At the HSE06 level, Zr2Ge in No. 140 shows a ΔEf of -0.85 eV atom⁻¹.
According to PET-OMat-S (machine-learned potential), ordered Fe2In0.5Ga0.5 in No. 164 (1 + 1 superlattice) has a ΔEf of 0.06 eV atom⁻¹.
According to vdW-DF-cx, AlSbGa2Se4Te2 in No. 160 (1 + 1 superlattice) (remark: doubtful: it includes the strain energy of another functional's geometry) has a ΔEf of -0.40 eV atom⁻¹.
At the PBEsol level, Pd2Zr2Gd in No. 139 shows a ΔEf of -0.44 eV atom⁻¹.
At the HSE06 level, PtPdSi in No. 129 shows a ΔEf of -0.82 eV atom⁻¹.
According to SOGGA, Gd2SbO2 in I4/mmm (remark: doubtful: it includes the strain energy of another functional's geometry) has a ΔEf of -2.72 eV atom⁻¹.
At the LDA level, MnCuNaTe2 in No. 156 (remark: doubtful: it includes the strain energy of another functional's geometry) shows a ΔEf of -0.11 eV atom⁻¹.
At the PET-OMat-S (machine-learned potential) level, GaMgYLa in No. 99 shows a ΔEf of -0.35 eV atom⁻¹.
At the HSE06 level, Ti3Ag in Pm-3n (remark: doubtful: it includes the strain energy of another functional's geometry) shows a ΔEf of 0.08 eV atom⁻¹.
At the MACE-MPA-0 (machine-learned potential) level, YCaSe2 in No. 123 shows a ΔEf of -1.89 eV atom⁻¹.
According to r2SCAN, W3Pb in Pm-3n has a ΔEf of 0.83 eV atom⁻¹.
At the r2SCAN level, BiSc2Sb in No. 156 (4 + 4 superlattice) shows a ΔEf of -1.00 eV atom⁻¹.
According to r2SCAN, Ni3Cu3MoTa in No. 156 (2 + 2 superlattice) has a ΔEf of 0.10 eV atom⁻¹.
At the PBEsol level, Ga2Co3Fe in No. 65 shows a ΔEf of -0.23 eV atom⁻¹.
At the HSE06 level, ordered Mo1.5W1.5Si in No. 148 (2 + 2 superlattice) shows a ΔEf of -0.20 eV atom⁻¹.
According to MACE-MPA-0 (machine-learned potential), PbSnCdCa4 in No. 166 (2 + 2 superlattice) has a ΔEf of -0.53 eV atom⁻¹.
At the r²SCAN+D3(BJ) level, a free-standing 2D crystal of Po2Bi2S shows a ΔEf of -0.21 eV atom⁻¹.
At the PBEsol level, ordered Hf0.5Zr0.5SiSe4 in No. 82 shows a ΔEf of -0.70 eV atom⁻¹.
At the r2SCAN level, TiPdAu in Cmmm (1 + 1 superlattice) shows a ΔEf of -0.61 eV atom⁻¹.
At the HSE06 level, Al2NbTi in No. 123 (2 + 2 superlattice) shows a ΔEf of -0.42 eV atom⁻¹.
At the vdW-DF2 level, Sc2AsS in No. 166 (remark: doubtful: it includes the strain energy of another functional's geometry) shows a ΔEf of -1.70 eV atom⁻¹.
According to r2SCAN, Zr4SiGe in P4/nbm (1 + 1 superlattice) has a ΔEf of -0.83 eV atom⁻¹.
At the BLYP level, Y5C in No. 166 (remark: doubtful: it includes the strain energy of another functional's geometry) shows a ΔEf of -0.21 eV atom⁻¹.
According to HSE06, CoRu3Sc2 in No. 166 has a ΔEf of -0.43 eV atom⁻¹.
At the AM05 level, KCsCAs2 in No. 12 (2 + 2 superlattice) (remark: doubtful: it includes the strain energy of another functional's geometry) shows a ΔEf of 0.07 eV atom⁻¹.
At the PBEsol level, TaCuNiPd in P21/m (1 + 1 superlattice) shows a ΔEf of -0.24 eV atom⁻¹.
According to PBEsol, ordered Hg0.5Cd0.5S0.5Se0.5 in No. 160 has a ΔEf of -0.38 eV atom⁻¹.
Experimentally, CrB2 (P6/mmm) has a formation enthalpy of -130 kJ/mol (298 K). At the RPA@PBEsol level, AlB2-type chromium diboride in No. 191 (remark: doubtful: it includes the strain energy of another functional's geometry) shows a ΔEf of -0.31 eV atom⁻¹.
According to MS2, HfZrB4 in P6/mmm (2 + 2 superlattice) (remark: doubtful: it includes the strain energy of another functional's geometry) has a ΔEf of -1.03 eV atom⁻¹.
At the PBEsol level, NiFeRh2Zr8 in No. 90 (2 + 2 superlattice) shows a ΔEf of -0.41 eV atom⁻¹.
Measurements on Zr2Si (CuAl2 type, I4/mcm) find a formation enthalpy of -50 kcal/mol (298 K). According to AM05, dizirconium silicide in No. 129 (remark: doubtful: it includes the strain energy of another functional's geometry) has a ΔEf of -0.74 eV atom⁻¹.
According to PBEsol, ordered KAu2As0.5P0.5 in No. 82 (1 + 1 superlattice) has a ΔEf of -0.27 eV atom⁻¹.